Calculated properties

- trigonal CoNiV2As4 (P-3m1), lattice parameters set to CoNiV2P4 values: r²SCAN mean NN distance 2.299 Å, average nearest-neighbor distance at the 6-coordinate As site 2.335 Å
- monoclinic Fe2Rh3Pt2 (C2/m), lattice parameters set to Ir2Rh3Pt2 values: r²SCAN mean NN distance 2.670 Å, average nearest-neighbor distance at the 12-coordinate Fe site 2.719 Å
- FeCo3Ni4 (Immm), on the lattice of FePt3Ni4: r²SCAN mean NN distance 2.568 Å, average nearest-neighbor distance at the 12-coordinate Co site 2.627 Å
- rhombohedral SnReF6 (R-3), lattice parameters set to PbReF6 values: GGA-PBEsol mean NN distance 2.013 Å, average nearest-neighbor distance at the 6-coordinate Sn site 2.386 Å
- monoclinic YInTa2O8 (P2), lattice parameters set to LaYTa2O8 values: r²SCAN mean NN distance 2.003 Å, average nearest-neighbor distance at the 8-coordinate In site 2.473 Å
- rhombohedral perovskite LaAlO3, shear strain of +2.4% between the [1-100] and [11-20] directions: HSE mean NN distance 2.013 Å, shortest La–neighbor distance in the first coordination shell 2.472 Å, distance from lanthanum to the furthest atom in its first coordination sphere 2.942 Å
- orthorhombic TlAuSe (Cmcm), lattice parameters set to KAuSe values: HSE mean NN distance 2.704 Å, average nearest-neighbor distance at the 13-coordinate Tl site 3.763 Å
- monoclinic AuCuSnTe3 (P21/m), lattice parameters set to AgCuSnTe3 values: GGA-PBEsol mean NN distance 2.724 Å, average nearest-neighbor distance at the 6-coordinate Au site 2.867 Å
- triclinic C12H16NiO2Se8 (P-1), lattice parameters set to C12H16NiO2S8 values: rVV10 mean NN distance 1.337 Å, avg. 1NN shell distance (Se site) 1.933 Å
- hexagonal V4ZnC2As (P-6m2), uniaxial strain ∥ [11-20]: +1.5%, transverse dimensions constant: r²SCAN mean NN distance 2.177 Å, shortest Zn–neighbor distance in the first coordination shell 2.753 Å, distance from zinc to the furthest atom in its first coordination sphere 3.057 Å
- MgLa2NiIn (P4/mmm), +3% shear strain between [110] and [001]: r²SCAN mean NN distance 2.781 Å, shortest La–neighbor distance in the first coordination shell 2.650 Å, distance from lanthanum to the furthest atom in its first coordination sphere 2.650 Å
- MgCd2WN4 (I-42m), on the lattice of MgZn2WN4: r²SCAN mean NN distance 1.926 Å, average nearest-neighbor distance at the 4-coordinate Cd site 2.116 Å